{"compound": "Zr2Ti3Ge4", "space_group": "P21/c, #14", "system": "under 8 GPa", "method": "LAK", "calculated bandgap energy [eV]": 0.00}
{"compound": "ScAgGe2", "space_group": "P4/nmm, #129", "method": "DFT-PBEsol", "lowest zone-center optical phonon frequency (negative if imaginary) [cm-1]": 66.92}